DFT results

r2SCAN molecular dynamics predicts that a PKA on the C sublattice of silicon carbide (space group P6₃mc) (4H polytype, PKA on one of the inequivalent sites, coordinated by 4 Si, 192-atom supercell at 0 K, recoil direction about 3° from [10-10] and 59° from the direction to a bonded neighbor, impact parameter 0.7 Å with the Si atom 3.5 Å ahead) has a highest kinetic energy reached by any atom except the primary knock-on atom after a recoil of 11.9 eV of 2.6 eV, a highest kinetic energy reached by any atom except the primary knock-on atom after a recoil of 14.3 eV of 2.6 eV, a highest kinetic energy reached by any atom except the primary knock-on atom after a recoil of 17.2 eV of 2.6 eV, a highest kinetic energy reached by any atom except the primary knock-on atom after a recoil of 20.6 eV of 2.1 eV, a highest kinetic energy reached by any atom except the primary knock-on atom after a recoil of 24.8 eV of 4.1 eV and a highest kinetic energy reached by any atom except the primary knock-on atom after a recoil of 29.7 eV of 6.4 eV.
r2SCAN molecular dynamics gives a PKA on the Ga sublattice of gallium nitride (space group P6₃mc) (WZ, 4 bonds to N, 192-atom cell, 0 K, knock-on ≈3° off [000-1], 69° from head-on with a bonded atom, impact parameter b = 0.2 Å to N 3.2 Å ahead) a highest kinetic energy reached by any atom except the primary knock-on atom after a recoil of 35.7 eV of 7.0 eV, a highest kinetic energy reached by any atom except the primary knock-on atom after a recoil of 42.8 eV of 9.2 eV, a highest kinetic energy reached by any atom except the primary knock-on atom after a recoil of 46.9 eV of 10.3 eV and a highest kinetic energy reached by any atom except the primary knock-on atom after a recoil of 51.4 eV of 12.4 eV.